Simulation summary

Crystal; Case; Theory; Remark; Result
amorphous SiO2 with 4.1 OH per nm²; "etch step (*O)2SiF2 + CF2(g) → (*O)SiF2-CF2-*O (CF2 inserting into the Si-O back bond; once the site has reacted with 1 HF), at a site with one Si that starts bonded to F at 1.57, F at 1.58, O at 1.59 and O at 1.61 Å, whose 1.61 Å bond breaks, 1.45 nm² cell"; r²SCAN+rVV10; "one patch of a glass that a learned potential made; one site of one small amorphous model; the surface is metastable, as it has a lower form; charges from the smooth valence density"; Σq_Bader (gas-derived atoms, products adsorbed) -0.12 e
unpassivated MgO(100) surface; etch step COF2(g) → COF (on 1 Mg and 1 O) + F (on 2 Mg) (COF2 breaking its C-F bond), 1.41 nm² surface cell; r²SCAN+rVV10; "the saddle covers only a later part of the step; the saddle may be that of another motion; charges from the smooth valence density"; net Bader charge on the atoms originating from the gas at the transition state -0.42 e
NH2/NH-terminated β-Si3N4(0001) (6.0 NH2/nm², 6.0 NH/nm²); "etch step (*N)2(*NH)SiF + H2O(g) → (*N)2SiF(OH)···*NH2 (H2O adding across the Si-N back bond (to *NH); biaxially strained by -4%), 1.38 nm² surface cell"; r²SCAN+rVV10; charges from the smooth valence density; "net Bader charge on the atoms originating from the gas at the transition state -0.16 e; Σq_Bader (gas-derived atoms, products adsorbed) -0.31 e"
bare monoclinic ZrO2(001); etch step HCl(g) → Cl (on 2 Zr) + H (on 1 O) (HCl splitting its H-Cl bond, starting over Zr and O), 1.07 nm² cell; r²SCAN+rVV10; "the surface is metastable, as it has a lower form; charges from the smooth valence density"; Σq_Bader (gas-derived atoms, products adsorbed) -0.05 e
bare amorphous InGaZnO4; reaction H2 → H* + H* (dissociative adsorption), 1.16 nm² cell; r²SCAN+rVV10; "a product with both H on O may be much lower; one patch of a glass that a learned potential made; charges from the smooth valence density"; total Bader charge of the atoms that came from the gas (with the products adsorbed) 0.30 e
bare WZ ZnO (10-10) surface; etch step CH3Cl(g) → CH3 (on 1 O) + Cl (on 2 Zn) (CH3Cl breaking its C-Cl bond), 1.34 nm² surface cell; r²SCAN+rVV10; charges from the smooth valence density; "net Bader charge on the atoms originating from the gas at the transition state -0.07 e; Σq_Bader (gas-derived atoms, products adsorbed) -0.08 e"
(10-10) face of AlN with one F adsorbed on each topmost Al site and one H on each topmost N site; etch step *NH + HF(g) → F (on 1 Al) + *NH-H (HF splitting its H-F bond), 0.93 nm² surface cell; r²SCAN+rVV10; charges from the smooth valence density; net Bader charge on the atoms originating from the gas at the transition state -0.21 e
clean (1-102) face of α-phase Al2O3; etch step HF(g) → F (on 1 Al) + H (on 1 O) (HF splitting its H-F bond, starting over Al and O), 1.22 nm² surface cell; r²SCAN+rVV10; charges from the smooth valence density; Σq_Bader (gas-derived atoms, products adsorbed) -0.17 e